## clean copper (100) surface, ordered monolayer of the phosphonic acid C11H23O3P (R-PO(OH)2 → RPO3H* + ½ H2, R = undec-10-enyl), grafting density 3.94 molecules/nm², 1 per simulation cell
rev-vdW-DF2 results
remark: this kind of calculation missed its lab check; such tilts were far too large
tilt of the tails from the surface normal: 46 degrees

## clean molybdenum (110) surface, ordered monolayer of the thiol C6HF5S (R-SH → RS* + ½ H2, R = pentafluorophenyl), grafting density 2.86 molecules/nm², 1 per simulation cell
rev-vdW-DF2 results
remark: this kind of calculation missed its lab check; such tilts were far too large; a packing with broken molecules is lower, so the layer may not last
tilt of the tails from the surface normal: 36 degrees

## bare (10-10) surface of AlN, ordered monolayer of the alcohol C10H5F17O (R-OH → RO* + H*, R = 1H,1H,2H,2H-perfluorodecyl, H* on a surface anion), grafting density 2.16 molecules/nm², 1 per simulation cell
rev-vdW-DF2 results
remark: this kind of calculation missed its lab check; such tilts were far too large
tilt of the tails from the surface normal: 61 degrees

## bare Ni(111), ordered monolayer of the phosphonic acid C12H24F3O3P (R-PO(OH)2 → RPO3H* + ½ H2, R = 12,12,12-trifluorododecyl), 3.85 molecules per nm², 1 per cell
rev-vdW-DF2 results
remark: this kind of calculation missed its lab check; such tilts were far too large
tilt of the tails from the surface normal: 51 degrees

## pristine (110) surface of rutile TiO2, ordered monolayer of the phosphonic acid C12H11O3P (R-PO(OH)2 → RPO3H* + H*, R = biphenyl-4-yl, H* on a surface anion), grafting density 2.61 molecules/nm², 1 per simulation cell
rev-vdW-DF2 results
remark: this kind of calculation missed its lab check; sensitive to the slab's thickness; such tilts were far too large
tilt of the tails from the surface normal: 55 degrees